r2SCAN predicts that silver-site zinc in Ag2CaBaAs2 (P-3m1) (12.5% Zn doping) has a unit-cell parameter a of 4.529 Å, a length of lattice vector c of 8.385 Å, an avg. dopant–NN distance (3 neighbors) of 2.519 Å and a ΔV/V (per-atom volumes) of -0.152 %.